Simulation summary

NbPtZn (Immm) was studied in r²SCAN, where its maximum ρλ over the transport axes equals 28.0 ×10⁻¹⁶ Ω m².